[the study of adsorption in HSE06+D4 (starting from r2SCAN+rVV10's structures)] monoclinic TiZrMg₂N₄ [P2/m], (111) surface, slab: large: adsorption energy E_ads of CO calculated using HSE06 with the D4 dispersion correction = -1.02 eV
[the study of adsorption in HSE06+D4 (starting from r2SCAN+rVV10's structures)] Na2PaI6 [Pnnm], (110) surface, slab: large: adsorption energy E_ads of CO calculated using HSE06 with the D4 dispersion correction = -0.26 eV